M-ErTaO₄
functional: r2SCAN shifted to the HSE06 gap
refractive index at 589 nm for light polarized at 54° to a: 2.04
refractive index at 589 nm for light polarized along b: 2.04
n(589 nm) at 13° from c: 2.14

LiSiBS₄ [I4̄]
functional: r2SCAN shifted to the HSE06 gap
n(E ⊥ c) at 589 nm: 2.33
RI at 589 nm (along c): 2.31

Au₃ScO₆ [P1̄]
functional: r2SCAN shifted to the HSE06 gap
refractive index at 589 nm for light polarized at 41° to a: 2.14
n(589 nm) at 37° from c: 2.66
refractive index at 589 nm for light polarized at 40° to b: 2.73

UH2I2Cl2 [C2/m]
functional: r2SCAN+rVV10 shifted to the HSE06 gap
n(589 nm) at 14° from c: 1.86
refractive index at 589 nm for light polarized at 29° to a: 1.90
refractive index at 589 nm for light polarized along b: 2.01

Na₃PtGa₃O₈ [R3̄m]
functional: r2SCAN shifted to the HSE06 gap
n(E ⊥ c) at 589 nm: 1.99
RI at 589 nm (along c): 1.83

BaB2O3(OH)2 [P2/c]
functional: r2SCAN shifted to the HSE06 gap
refractive index at 589 nm for light polarized along b: 1.67
refractive index at 589 nm nearly normal to the bc plane: 1.67
n(589 nm) at 9° from c: 1.69

BaCeMoN₄ [P2₁/m]
functional: r2SCAN shifted to the HSE06 gap
refractive index along c* at a wavelength of 589 nm: 2.65
refractive index at 589 nm for light polarized along b: 3.03
refractive index along the a axis at 589 nm: 3.22

NaCa₂LaS₄ [P2/m]
functional: r2SCAN shifted to the HSE06 gap
refractive index at 589 nm for light polarized at 40° to a: 2.27
refractive index at 589 nm for light polarized along b: 2.29
n(589 nm) at 22° from c: 2.35

Ca₂HoTaO₆ [P2₁/c]
functional: r2SCAN shifted to the HSE06 gap
n(589 nm) at 49° from c: 1.99
refractive index at 589 nm for light polarized along b: 2.01
refractive index at 589 nm for light polarized at 14° to a: 2.01

Cd2SnCl8 [I-42m]
functional: r2SCAN+rVV10 shifted to the HSE06 gap
n(E ⊥ c) at 589 nm: 1.78
RI at 589 nm (along c): 1.79

SrNiPdO₄ [Imma]
functional: r2SCAN+U shifted to the HSE06 gap
refractive index along the a axis at 589 nm: 2.36
refractive index at 589 nm for light polarized along b: 2.60
RI at 589 nm (along c): 2.65

Y₂NBr₃ [C2/m]
functional: r2SCAN+rVV10 shifted to the HSE06 gap
refractive index at 589 nm for light polarized at 22° to a: 2.10
refractive index at 589 nm for light polarized along b: 2.13
n(589 nm) at 53° from c: 2.17

RbCeTeCl₂ [Cmcm]
functional: r2SCAN+rVV10 shifted to the HSE06 gap
refractive index along the a axis at 589 nm: 2.16
refractive index at 589 nm for light polarized along b: 1.86
RI at 589 nm (along c): 2.15

Ca₇RuN₆ [Pbcn]
functional: r2SCAN shifted to the HSE06 gap
refractive index along the a axis at 589 nm: 1.56
refractive index at 589 nm for light polarized along b: 1.84
RI at 589 nm (along c): 1.88

Li₂AgSnF₈ [Cmmm]
functional: r2SCAN shifted to the HSE06 gap
refractive index along the a axis at 589 nm: 1.89
refractive index at 589 nm for light polarized along b: 1.48
RI at 589 nm (along c): 1.52

C16H22N10O10 [P-1]
functional: r2SCAN+rVV10 shifted to the HSE06 gap
refractive index at 589 nm for light polarized at 8° to a: 1.60
refractive index at 589 nm for light polarized at 32° to b: 1.82
n(589 nm) at 14° from c: 1.98